compound & theory & remark & rate per path of exchange with a surface atom (400 °C) [s⁻¹] \\
\hline
adsorbed W monomer on compressively strained Cu(110) (3%, biaxial) & transition-state theory on RPBE with r²SCAN+rVV10's prefactor & not checked against measurements; the adatom is metastable, as it's lower once it enters or rearranges the surface; the adatom is partly embedded, or the surface buckles under it; the prefactor is assumed, and may be tenfold off; only a scale, as the barrier is under 3 kT & 3.8e+11 \\